Computed values

Formula, Theory, d(Hf-Ge) to the leaving ligand in the reactant [Å], sum of Wiberg-Mayer bond orders to the leaving ligand, Relaxed force constant of the bond that breaks [N/m], Bader fragment charge of the leaving ligand before dissociation [e], Unrelaxed electronic dissociation energy [kJ mol⁻¹]
the gas-phase reaction Hf(GeH3)Cl3 → HfCl3 + GeH3, PBE0-D3(BJ), 2.717, 0.90, 120, -0.38, 272